Computed values

orthorhombic ordered PdGe0.5Si0.5 [Pmn21]
functional: DFT-PBE
density of states N(E) averaged over approximately E_F ± 0.2 eV: 0.251 states/eV per atom

hexagonal La8Te [P-62m], +4.5% (11-20) biaxial strain, out-of-plane dimension fixed
functional: rev-vdW-DF2
density of states N(E) averaged over approximately E_F ± 0.2 eV: 1.496 states/eV per atom

monoclinic PtPdNi2Ge4 [Pm]
functional: DFT (LDA)
density of states N(E) averaged over approximately E_F ± 0.2 eV: 0.277 states/eV per atom

rhombohedral Si2CGe [R3m]
functional: r2SCAN+SOC
density of states N(E) averaged over approximately E_F ± 0.2 eV: 0.164 states/eV per atom

monoclinic ZrTaWSi6 [P2], [010] axis strained uniaxially by -0.75%
functional: DFT-PBEsol
density of states N(E) averaged over approximately E_F ± 0.2 eV: 0.305 states/eV per atom
elastic strain energy: 1.135 meV per atom
uniaxial tensile stress (negative in compression): -3.366 GPa

cubic cobalt monoaluminide (CoAl) [Pm-3m], in the IrAl lattice
functional: DFT (LDA)
density of states N(E) averaged over approximately E_F ± 0.2 eV: 0.610 states/eV per atom
⟨v_F⟩: 2.708 10⁵ m/s
largest local magnetic moment (spin contribution): 0.000 μ_B

orthorhombic AuIn [Imma]
functional: DFT-PBEsol
density of states N(E) averaged over approximately E_F ± 0.2 eV: 0.275 states/eV per atom
⟨v_F⟩: 10.38 10⁵ m/s

rhombohedral ZrNbO4 [R-3m]
functional: DFT-PBE
density of states N(E) averaged over approximately E_F ± 0.2 eV: 0.918 states/eV per atom

rhombohedral Sc4IrCuZn2 [R-3m], in the Lu4IrCuZn2 lattice
functional: DFT (r2SCAN)
density of states N(E) averaged over approximately E_F ± 0.2 eV: 0.531 states/eV per atom

orthorhombic Ni4AuCuSn2 [Amm2], [100] axis strained uniaxially by -0.5%
functional: DFT-PBEsol
density of states N(E) averaged over approximately E_F ± 0.2 eV: 0.582 states/eV per atom
elastic strain energy: 0.107 meV per atom
uniaxial tensile stress (negative in compression): -0.596 GPa

PdAg3 [I4/mmm]
functional: DFT (r2SCAN)
density of states N(E) averaged over approximately E_F ± 0.2 eV: 0.266 states/eV per atom
⟨v_F⟩: 10.95 10⁵ m/s

tetragonal MnCo2Pd [P4mm]
functional: DFT-PBE
density of states N(E) averaged over approximately E_F ± 0.2 eV: 0.743 states/eV per atom
⟨v_F⟩: 3.041 10⁵ m/s
spin polarization around the Fermi energy: -51.41 %
largest local magnetic moment (spin contribution): 3.513 μ_B

L12 Ni3Ge, 4 GPa
functional: SCAN
remark: doubtful
density of states N(E) averaged over approximately E_F ± 0.2 eV: 0.485 states/eV per atom

Ta5NbN3 [Cm]
functional: DFT-PBE
density of states N(E) averaged over approximately E_F ± 0.2 eV: 0.368 states/eV per atom

monoclinic NbW2CN2 [Cm], -0.75% equibiaxial strain in (001)
functional: WC
density of states N(E) averaged over approximately E_F ± 0.2 eV: 0.302 states/eV per atom

Co3In2S2 [R-3m]
functional: DFT-PBE
density of states N(E) averaged over approximately E_F ± 0.2 eV: 0.700 states/eV per atom

monoclinic FeCr2Se4 [C2/m], -3% equibiaxial strain in (010)
functional: DFT (r2SCAN)
density of states N(E) averaged over approximately E_F ± 0.2 eV: 0.922 states/eV per atom
elastic strain energy: 20.44 meV per atom
average in-plane stress (σ_xx + σ_yy)/2 (tensile > 0): -6.909 GPa

tetragonal CaIn2Si2 [P4mm]
functional: DFT (LDA)
remark: doubtful: the k-mesh, or the interpolation on it, may be too coarse
density of states N(E) averaged over approximately E_F ± 0.2 eV: 0.168 states/eV per atom

cubic IrAl2 [Fm-3m]
functional: WC
density of states N(E) averaged over approximately E_F ± 0.2 eV: 0.419 states/eV per atom
⟨v_F⟩: 8.449 10⁵ m/s

trigonal PbSiGe2 [P3m1]
functional: DFT (LDA)
density of states N(E) averaged over approximately E_F ± 0.2 eV: 0.129 states/eV per atom

Nb2CrSi6 [C222]
functional: r2SCAN+rVV10
density of states N(E) averaged over approximately E_F ± 0.2 eV: 0.387 states/eV per atom

monoclinic Hf2Nb3C2N3 [C2/m], under +4.5% shear between [010] and [100]
functional: rSCAN
density of states N(E) averaged over approximately E_F ± 0.2 eV: 0.350 states/eV per atom

C15 NbCr2 [Fd-3m]
functional: DFT-PBEsol
density of states N(E) averaged over approximately E_F ± 0.2 eV: 1.091 states/eV per atom

fluorite-type lutetium dihydride
functional: rSCAN
density of states N(E) averaged over approximately E_F ± 0.2 eV: 0.182 states/eV per atom
⟨v_F⟩: 7.676 10⁵ m/s